## Mg2CdPbSeTe3 (space group Pm)
MACE-MPA-0 (machine-learned potential) results
lowest zone-center optical phonon frequency (negative if imaginary): 15.23 1/cm

## rhombohedral ScAuS2 (space group R-3m, rhombohedral)
PBEsol results
lowest zone-center optical phonon frequency (negative if imaginary): -46.21 1/cm

## tetragonal MoPd5Si4 (space group P4/mmm, tetragonal)
MACE-MPA-0 (machine-learned potential) results
lowest zone-center optical phonon frequency (negative if imaginary): 29.12 1/cm

## BaZrTi2O7 (space group C2)
MACE-MPA-0+D3(BJ) (machine-learned potential) results
lowest zone-center optical phonon frequency (negative if imaginary): 32.00 1/cm

## orthorhombic Ba2PbBi2 (space group Cmc21, orthorhombic)
PET-OMat-S (machine-learned potential) results
lowest zone-center optical phonon frequency (negative if imaginary): 26.43 1/cm

## tetragonal RbLiSe (space group P4/nmm, tetragonal)
PBEsol results
lowest zone-center optical phonon frequency (negative if imaginary): 68.27 1/cm
⟨ε∞⟩: 4.213
n_avg (long-wavelength limit, mean over directions): 2.053
optical anisotropy Δn (ne − no): -0.060

## Cd2Al2Se3Te2 (space group P-3m1)
PET-OMAD-S+D3(BJ) (machine-learned potential) results
lowest zone-center optical phonon frequency (negative if imaginary): 28.71 1/cm

## tetragonal Sc3Mn2Ag (space group P4/mmm, tetragonal)
r²SCAN results
remark: doubtful: it relaxed to a cell whose proportions differ from the given one's by over 8%
lowest zone-center optical phonon frequency (negative if imaginary): 90.29 1/cm

## monoclinic C10H4Cl4N2O2 (space group C2/c, monoclinic), at 1.5 GPa
MACE-MPA-0+D3(BJ) (machine-learned potential) results
lowest zone-center optical phonon frequency (negative if imaginary): 31.64 1/cm

## monoclinic Mg2LuSbO6 (space group C2/m, monoclinic)
MACE-MPA-0 (machine-learned potential) results
lowest zone-center optical phonon frequency (negative if imaginary): 54.64 1/cm

## tetragonal NaLaPb2O6 (space group P4/mmm, tetragonal)
MACE-MPA-0 (machine-learned potential) results
lowest zone-center optical phonon frequency (negative if imaginary): -124.0 1/cm

## tetragonal SrY3Mg4 (space group P4/mmm, tetragonal)
PET-OMat-S (machine-learned potential) results
lowest zone-center optical phonon frequency (negative if imaginary): 41.22 1/cm

## monoclinic Co2Hf3Ge4 (space group C2/m, monoclinic)
PET-OMat-S (machine-learned potential) results
lowest zone-center optical phonon frequency (negative if imaginary): 60.83 1/cm

## orthorhombic C2H2N2S (space group Pnma, orthorhombic), at 8 GPa
HSE06+D3(BJ) results
lowest zone-center optical phonon frequency (negative if imaginary): 34.76 1/cm

## monoclinic GaAlBP3 (space group Cm, monoclinic)
PBEsol results
lowest zone-center optical phonon frequency (negative if imaginary): 116.0 1/cm

## cubic VCoSi (space group F-43m, cubic)
PBEsol results
lowest zone-center optical phonon frequency (negative if imaginary): 308.1 1/cm

## rhombohedral Ca2LaBiO6 (space group R-3, rhombohedral)
PBEsol results
lowest zone-center optical phonon frequency (negative if imaginary): 126.9 1/cm

## monoclinic SrZrSbPO8 (space group Cm, monoclinic)
SevenNet-0 (machine-learned potential) results
lowest zone-center optical phonon frequency (negative if imaginary): -32.78 1/cm

## monoclinic Sr4In4AsP3 (space group Pm, monoclinic)
PET-OMAD-S (machine-learned potential) results
lowest zone-center optical phonon frequency (negative if imaginary): 44.96 1/cm

## NaCuC2 (space group P4/mmm)
PBEsol results
lowest zone-center optical phonon frequency (negative if imaginary): 94.33 1/cm
photon energy at which the absorption coefficient reaches 10 μm⁻¹: 1.859 eV
R at 589 nm: 24.47 %
589 nm refractive index: 2.738
extinction coefficient at 589 nm: 0.727
193 nm refractive index: 1.595

## RuCo4Ir3 (space group Pmmm)
MACE-MPA-0 (machine-learned potential) results
lowest zone-center optical phonon frequency (negative if imaginary): 88.29 1/cm

## Mg2HgSe2Te (space group Cm)
PET-OMat-S (machine-learned potential) results
lowest zone-center optical phonon frequency (negative if imaginary): 31.09 1/cm

## cubic Ni3Ag (space group Pm-3m, cubic)
PET-OMat-S (machine-learned potential) results
lowest zone-center optical phonon frequency (negative if imaginary): 135.2 1/cm

## PtRhNi (space group P3m1)
SevenNet-0 (machine-learned potential) results
lowest zone-center optical phonon frequency (negative if imaginary): 28.76 1/cm